Computed values

| formula | space group | system | theory | remark | result |
|---|---|---|---|---|---|
| hydroxylated (101) face of α-cristobalite SiO$_{2}$ with 4.9 OH nm⁻² present as single silanols | - | band of the O-H stretch of weakly hydrogen-bonded OH bonded to Si (the lower in wavenumber of 2 such; one mode per cell) at the reacting site before the step O-H* + Si(nPr)Cl3 → O-SiCl3* + C3H8, lateral cell size 1.6 nm² | PBEsol | not checked against measurements; rough, from few k-points | infrared intensity per cell, sum of the two in-plane polarizations 540 km/mol |
| 2H-WS$_{2}$ (P63/mmc) with a substitutional Se_S density of 7.7×10²⁰ cm⁻³ (2.08% of the S sublattice) | - | periodically doped layered bulk, dopants neutral, r2SCAN+rVV10 cell kept as before doping | r2SCAN+rVV10 | not checked against measurements | ⟨Δa/a⟩ expected on full cell relaxation 0.116 %; fractional change in the c lattice constant if the supercell were relaxed 0.195 %; lattice strain ε$_{⊥c}$ for an unconstrained cell 0.077 %; doping-induced linear strain coefficient β (ε = βN) 1.51 Å3; computed lattice-strain contribution to the doping-induced band gap change 0.009 eV |
| hexagonal La$_{2}$O$_{3}$ | - | yttrium incorporated on the lanthanum sublattice complexed with zirconium incorporated on the lanthanum sublattice, charge 0, spin 1/2, about Cs symmetry, nucleus: La with 7 O at 2.34 to 2.77 Å, 6.46 Å from the atom with the most spin, mean of 2 alike | HSE06 | this charge is never the stable one; the isotropic part lacks core polarization | smallest-magnitude principal value of the ¹³⁹La hyperfine tensor 15.5 MHz; lanthanum-139 principal hyperfine constant A$_{2}$ (second largest in magnitude) 16.2 MHz; ¹³⁹La A-tensor principal component (largest in magnitude) 16.4 MHz |
| atomic N adsorbed on Ir(111) precovered with 3.1 acac per nm² | - | 1.61 nm² cell, acac: acetylacetonate | rev-vdW-DF2 | this method missed its lab check on clean surfaces; the layer rearranges into a lower form than its reference; the search may have missed a lower arrangement of the layer | reaction energy of formation from gaseous NH$_{3}$ and gaseous H$_{2}$ 0.77 eV |
| rutile GeO$_{2}$ | P4$_{2}$/mnm, tetragonal | Be$_{\mathrm{i}}$ migration, path: the lowest for long-range travel along one line, charge +2 | r2SCAN | not checked against measurements | E$_{m}$(ΔV/V$_{0}$ = -1.5%, hydrostatic strain) 0.659 eV; E$_{m}$(ΔV/V$_{0}$ = +1.5%, hydrostatic strain) 0.627 eV; migration energy at -2% biaxial strain in the (001) plane 0.745 eV; migration energy at +2% biaxial strain in the (001) plane 0.517 eV; activation energy for migration in the most favorable orientation, uniaxially stressed along [100] to -1% strain 0.644 eV; activation energy for migration in the most favorable orientation, uniaxially stressed along [100] to +1% strain 0.618 eV |
| initially bare InP(110), after adsorbing 2.7 F per nm² | - | removal of one surface atom as InF(g), 1.47 nm² cell | RPBE//r2SCAN+rVV10 | not checked against measurements; a rebuilt layer, which a real surface needn't reach; an upper bound | lowest removal energy found among the sites, with any ligands supplied by the surface 1.62 eV |
| θ-Al2O3 | C2/m | Mo migration by the interstitial mechanism, path: the lowest for long-range travel along one line, charge +2 | r2SCAN | a rival form or path lies close; the supercell may bias an open shell's anisotropy; not checked against measurements | dE_m/dε for in-plane biaxial strain, (001) plane (ε > 0 in tension) -424 meV/%; slope of the hopping barrier versus tensile strain for uniaxial loading along [100] -142 meV/% |
| clean monoclinic HfO$_{2}$($\bar{1}$11) slab | - | B atom (bonded to 3 F, and to O of the surface) of intact adsorbed BF3, adsorbed at an areal density of 0.76/nm² | r2SCAN on r2SCAN+rVV10 geometries | - | B Bader charge (ground state) 2.45 e; net Bader charge of the core-ionized boron atom, core-hole charge included 2.29 e; screening electrons gained by the adsorbate with the core hole (Bader count, which overstates charge transfer) 0.49 |
| SiH$_{2}$I$_{2}$(ad) → SiH$_{2}$I(ad) + I(ad) on Co/Si-terminated CoSi(100) precovered with CH$_{2}$CHCH$_{2}$ at 3.4 × 10¹⁴ cm⁻² | - | simulation cell of 1.17 nm² in the surface plane | harmonic transition-state theory on optB88-vdW//rev-vdW-DF2 | the same calculation in rev-vdW-DF2 missed its lab check on clean surfaces' barriers; the layer rearranges into a higher form than its reference, and a lower one may exist; the barrier may be too high, as the path starts above the reactants' lowest state | log10 of the site-normalized backward rate constant in s⁻¹ at unit coverages, 300 °C -1.2 |
| Si$_{0.5}$Ge$_{0.5}$(100)-(2×1):H (one H per dimer atom) | - | etch step (*GeH)(*Si)2Si(OH) + H2O(g) + H2O(g) → (*GeH)(*Si)Si(OH)2 + *SiH + H2O(g) (H2O breaking the Si-Si back bond, with a second H2O as the proton's relay), initial d(Si–O) = 1.66 Å, d(Si–Si) = 2.35 and 2.36 Å, d(Si–Ge) = 2.47 Å at the reacting Si, 2.36 Å bond cleaved, 1.22 nm² supercell | r2SCAN+rVV10 | one random arrangement of the alloy | change in surface-normal dipole per cell at the TS vs. the pre-reaction surface (outward positive) 0.28 e Å; dipole moment change Δμ$_{z}$ per cell (z pointing out of the surface, after minus before the step, any volatile product removed) 0.03 e Å |
| interstitial Zr in amorphous Ru$_{72}$B$_{28}$ | - | optimized from starting points in the largest free-volume pockets, avg. over sites | PBEsol on r2SCAN geometries | the same calculation in r2SCAN missed its lab check; a learned potential made the glass; some hops don't start from their lowest state; other atoms move most in some hops; single hops understate the barrier to diffusion | minimum single-hop barrier 2.11 eV |
| orthorhombic RhSi | Pnma, orthorhombic | calcium diffusing by the vacancy mechanism, Si-site species + V_Si pair, cell setting with b < a < c | RPBE on r2SCAN geometries | not checked against measurements; the host rearranges differently round the pair and the lone vacancy | vacancy–solute binding energy, positive for attraction 1.18 eV |
| Mg on one top-plane N site of the N-terminated ε-TaN(10$\bar{1}$1) surface | - | relaxed Mg position: off-site | r2SCAN+rVV10 on rescaled rev-vdW-DF2 geometries | the same calculation in rev-vdW-DF2 missed its lab check on pure metals; reference state: metastable, as a structure with a displaced host atom lies over 1 eV lower | energy of the impurity at this site relative to the same kind of site 4.8 Å deep (negative means more stable here) -8.65 eV |
| gaseous Ru(C2H4)(CO)4 | - | name: tetracarbonyl(ethylene)ruthenium | G0W0@ωB97X-D3(BJ)//ωB97X-D3(BJ) | not checked against measurements | BE of occupied level 19 (levels counted from the highest, degeneracies grouped) 24.0 eV; BE of occupied level 20 (levels counted from the highest, degeneracies grouped) 35.0 eV |
| clean C54-TiSi$_{2}$(001) | - | C atom (in CF; bonded to F, and to 2 Si and 2 Ti of the surface) of reacted CF2 (split into CF (on Si and Ti) and F (on Ti)), adsorbed at an areal density of 0.64/nm² | PBEsol ΔSCF on r2SCAN+rVV10 geometries | not checked against measurements; the thin slab distorts; the surface is metastable, as it has a lower form; other products may be lower | C 1s BE shift from C with 2 bonded F neighbors in CF$_{2}$ vapor (WF of the adsorbate-free surface added) -9.33 eV |
| melt-quenched amorphous InGaZnO$_{4}$ (quench rate 270 K/ps) | - | O atom (bonded to 1 Ga and 2 Zn; to 1 Ga and 3 Zn without the defect; 2.72 Å from the defect) at an O vacancy with one H 3.6 Å away (charge -1; as H on metal; the missing O was bonded to 2 In and 1 Ga; the metals nearest to the vacant site are Zn at 1.5 Å, In at 1.9 Å, Zn at 2.1 Å, Zn at 2.6 Å and Ga at 3.0 Å) | LAK on r2SCAN geometries | such values missed their lab check; a learned potential made the glass; metals trap two of the electrons, and in HSE06 such forms are almost never as stable as charge +1; includes a lasting rearrangement of the glass | electric quadrupole coupling constant C_Q of the O-17 nucleus 5.01 MHz |
| MgAl2O4 spinel | Fd-3m | Ru on Al's site, in the growth that favours it most, with chemical potentials relative to the elements of 0 eV for Ru and -5.72 eV for Al | r2SCAN with HSE06 band edges | an unsure finite-size correction; not checked against measurements | ΔE$_{f}$(q = -3) with the Fermi energy at the VBM 20.55 eV |
| additional O atom in a-W$_{2}$C | - | averaged over cells, most stable site half occupied in equilibrium with ideal triplet O$_{2}$ gas | RPBE on rescaled r2SCAN geometries | not checked against measurements; a most stable site has a host atom moved to another place, and a lower one may have been missed; a learned potential made the glass | log10 gas pressure (bar, 25 °C) -53.7; log10 gas pressure (bar, 100 °C) -40.9; log10 gas pressure (bar, 400 °C) -18.4 |
| SiH$_{3}$ on Si-terminated IrSi(011) (cell axes b < a < c) pre-covered with 8.9 Cl/nm² | - | simulation cell of 1.57 nm² in the surface plane | rev-vdW-DF2 | - | net QTAIM charge on the adsorbate 0.74 e; change in work function due to adsorption -0.10 eV; top harmonic vibrational frequency of the adsorbed species 2202 cm⁻¹ |
| singly H-occupied O vacancy in amorphous In$_{2}$O$_{3}$ (150-atom supercells) | - | averaged across sites, E$_{F}$ at the CBM, relative to half the O$_{2}$ and half the H$_{2}$ energies | HSE06 | a learned potential made the glass; not checked against measurements; some of its traps are shallow in r2SCAN, and may ionise in a larger cell | formation energy of the defect in the -1 charge state 5.03 eV |
| h-BN | P63/mmc | O on N's site next to a vacancy of B, at the measured lattice, charge -1, spin 1/2, about C2v symmetry, nucleus: N with 3 B at 1.43 to 1.47 Å, 2.47 Å from the atom with the most spin, mean of 2 alike | r2SCAN on HSE06 geometries | in a test radical the isotropic part was over 25% off the all-electron value | isotropic hyperfine parameter A$_{iso}$ of ¹⁴N 8.11 MHz; ¹⁴N dipolar HFCC A$_{dip}$ (A∥ = A$_{iso}$ + 2A_dip) 1.32 MHz |
| aqueous-phase reaction of SiH$_{3}$-OH with water that breaks the Si–O bond | - | in neat water with 3 additional explicit waters, associative route | ωB97M-V/SMD//B3LYP-D4 | this method missed its lab check; in ωB97M-V/SMD it lies below a neighboring minimum, so is no barrier from that side | ΔG‡(TS1) relative to separated reactants (Si–O formation + 2 H transfers, 25 °C) 93.5 kJ mol⁻¹; Gibbs free energy of TS2 (Si–O bond cleavage with 2 H transfers) relative to the separated reactants at 25 °C 92.9 kJ mol⁻¹ |
| a single Ni adatom on monolayer WSe2 under 3% of biaxial tension | - | - | transition-state theory on rev-vdW-DF2 with r2SCAN+rVV10's prefactor | the same calculation in r2SCAN+rVV10 missed its lab check on barriers; the adatom is metastable, as it's lower once it enters or rearranges the surface | rate constant k$_{hop}$(25 °C) per path, easiest direction 0.0043 s⁻¹; rate constant k$_{hop}$(100 °C) per path, easiest direction 4.6 s⁻¹; rate constant k$_{hop}$(250 °C) per path, easiest direction 13000 s⁻¹; rate constant k$_{hop}$(400 °C) per path, easiest direction 1.1e+06 s⁻¹ |
| amorphous 2:1:3 indium-gallium-zinc oxide | - | In atom (bonded to 5 O; 3.26 Å from the defect) at interstitial H (charge -1; as a hydroxyl; nearest metals Zn at 2.4 Å, Ga at 2.4 Å, In at 2.6 Å, In at 2.8 Å and Zn at 3.0 Å) | LAK on r2SCAN geometries | such values missed their lab check, which had only other elements; a learned potential made the glass; metals trap two of the electrons, and in HSE06 such forms are almost never as stable as charge +1 | ¹¹⁵In nuclear quadrupole coupling constant (C_Q) 305 MHz |